r2SCAN on HSE06 geometries gives the Ag-N pair (Ag_Zn–N_O) in ZnO (+1 charge state, S = 1/2, symmetry close to Cs) (remark: this charge is never the stable one; the ground state is unsure) a total spin population on the Ag atoms of 0.00 electrons, a total spin population on the N atoms of 0.83 electrons, a total spin population on the O atoms of 0.26 electrons and a total spin population on the Zn atoms of -0.08 electrons.